{"compound": "HfTiRuPtSb2", "space_group": "Cc", "system": "+1.6% uniaxial strain along [010]", "method": "r2SCAN", "theoretical lowest direct band-gap energy E_dir [eV]": 1.125}
{"compound": "Sn3GeO8", "space_group": "C2/m", "method": "optB88-vdW", "theoretical Eg [eV]": 1.11}
{"compound": "AlGaTa2O8", "space_group": "Cm", "method": "vdW-DF-cx+U", "theoretical Eg [eV]": 4.11}
{"compound": "InGaPAs", "space_group": "Pmc21", "method": "PET-OMat-S (machine-learned potential)", "average lattice thermal conductivity at 300 K [W m⁻¹ K⁻¹]": 20.05, "average lattice thermal conductivity of the isotopically pure crystal at 300 K [W m⁻¹ K⁻¹]": 20.20}
{"compound": "CsKPdGe2", "space_group": "P-6m2", "method": "HSE06", "a-axis length [angstrom]": 6.020, "unit-cell parameter c [angstrom]": 6.933, "density [g cm⁻³]": 3.233, "average nearest-neighbor distance [angstrom]": 2.775, "minimum distance from Cs to its nearest neighbors [angstrom]": 3.475, "distance from cesium to the furthest atom in its first coordination sphere [angstrom]": 3.475}
{"compound": "CoNiZr₂", "space_group": "P2₁/m, monoclinic", "method": "r2SCAN", "minimum distance from Co to its nearest neighbors [angstrom]": 2.615, "distance from cobalt to the furthest atom in its first coordination sphere [angstrom]": 2.798}
{"compound": "Ag₂CaS₂", "space_group": "P3̄m1, trigonal", "method": "r2SCAN", "hole effective mass mh* harmonically averaged over directions [mₑ]": 0.485, "shear modulus (VRH average) [GPa]": 29.24, "Hill Young's modulus EH [GPa]": 76.41, "C11 [GPa]": 105.9, "C12 [GPa]": 49.58}
{"compound": "dipotassium diselenide", "space_group": "P6₃/mmc, hexagonal", "method": "Hartree-Fock", "volume per atom [Å³ per atom]": 39.2}
{"compound": "BLiSe₂", "space_group": "I4̄2d, tetragonal", "method": "LDA", "volume per atom [Å³ per atom]": 16.9}
{"compound": "AgSe₃SrY", "space_group": "Cmcm, orthorhombic", "method": "PBEsol", "volume per atom [Å³ per atom]": 24.7}
{"compound": "TaTi5C4Si2", "space_group": "P3m1", "method": "HSE06", "density of states within about 0.4 eV of the Fermi energy [states/eV per atom]": 0.243}
{"compound": "CaFeS2O8", "space_group": "C2/m", "method": "PBEsol", "enthalpy of formation [eV per atom]": -1.78}
{"compound": "AgGa₂LiS₄", "space_group": "I4̄2m, tetragonal", "method": "WC", "volume per atom [Å³ per atom]": 20.5}
{"compound": "AgCu₂Mo", "space_group": "P4/mmm, tetragonal", "system": "same cell size and shape as MoPt₂Ag", "method": "HSE06", "theoretical Eg [eV]": 0.00}
{"compound": "ordered CdS₀.₆Te₀.₄", "space_group": "Imm2, orthorhombic", "method": "Stillinger-Weber (force field)", "incompressibility [GPa]": 52}
{"compound": "HfNb₂Pt", "space_group": "P4₂/mmc, tetragonal", "system": "same cell size and shape as TiNb₂Pt", "method": "LDA", "theoretical Eg [eV]": 0.00}
{"compound": "Pb₅S₂SnTe₄", "space_group": "Cm, monoclinic", "method": "PBEsol", "remark": "without LO-TO splitting", "highest-frequency Γ mode without LO–TO splitting [cm-1]": 170}
{"compound": "P₃Y₂Zr", "space_group": "Fmmm, orthorhombic", "method": "HISS", "volume per atom [Å³ per atom]": 20.9}
{"compound": "Zn2SiO4-III", "space_group": "Pnma", "system": "-0.5% biaxial strain in the (010) plane", "method": "DD-PBE0", "theoretical lowest direct band-gap energy E_dir [eV]": 6.304, "experimental value": "unstrained Zn2SiO4 (willemite, R-3): band gap 5.4 eV"}
{"compound": "Cl₄Cs₂F₂Ge", "space_group": "I4/mmm, tetragonal", "method": "SevenNet-l3i5 (machine-learned potential)", "volume per atom [Å³ per atom]": 30.0}
{"compound": "C₂GeNb₄Si", "space_group": "P6̄m2, hexagonal", "method": "PET-OMat-S (machine-learned potential)", "C44 [GPa]": 150.0, "Poisson's ratio (Hill)": 0.262, "polycrystalline longitudinal sound velocity [km s⁻¹]": 6.878, "polycrystalline transverse sound velocity [km s⁻¹]": 3.904, "Debye temperature from elastic constants [K]": 531.7}
{"compound": "Cu₄InSn", "space_group": "F4̄3m, cubic", "method": "HISS", "density of states within about 0.2 eV of the Fermi energy [states/eV per atom]": 0.191}
{"compound": "ordered In₀.₆₂₅Al₀.₃₇₅As", "space_group": "R3m, rhombohedral", "method": "r2SCAN", "enthalpy of formation [eV per atom]": -0.46}
{"compound": "BiCd₂O₆Y", "space_group": "R3, rhombohedral", "method": "HISS", "theoretical lowest direct band-gap energy E_dir [eV]": 3.734, "hole effective mass mh* harmonically averaged over directions [mₑ]": 3.345}